Computed values

| Crystal | Symmetry | System | experiment | Functional | Remark | Result |
|---|---|---|---|---|---|---|
| MoSi2-type Au$_2$Al | - | (001) slab, 17.5 Å thick film | - | r²SCAN | doubtful: it includes the strain energy of another functional's geometry | γ$_{surf}$ 1.33 J m-2 |
| MgCd2S3 | Cm | - | - | PBEsol | doubtful: it relaxed to a cell whose proportions differ from the given one's by over 8% | electron effective mass m* 0.18 m₀ |
| PtSeTe | P3m1 | isolated sheet, number of layers: 3 | - | PBE+D3(BJ) | - | energy of cleavage 0.91 J m-2 |
| cubic cadmium selenide | F-43m | (110) slab, 6.6 Å thick film | CdSe (phase not stated): ionisation energy 6.62 eV (single crystal, (110) face, 1x1 surface) | HSE06@PBE | - | IP 6.23 eV |
| GaIn$_3$Cd$_2$O$_8$ | R-3m | neutral In$_{i}$, 28 atoms/cell | - | PBEsol | - | largest host-atom relaxation distance 1.888 Å |
| SnCdPt$_2$ | P-6m2 | (11-20) slab, 6.2 Å thick film | - | PBE | - | vacuum work function 4.52 eV |
| YSc2AlN4 | P2/m | neutral Y-on-Sc antisite (site 1 of 2), 32-atom cell, from the pure elements | - | PBE | doubtful: it includes the strain energy of another functional's geometry | formation energy E$_f$ 1.60 eV |
| BaMg2P2 | P-3m1 | Ag substituting for Mg, 1 in 12 | - | r²SCAN | - | unit-cell parameter a 4.353 Å; unit-cell edge length c 7.606 Å; average bond length at the dopant site (4 nearest neighbors) 2.670 Å; relative variation of the volume per atom -0.336 % |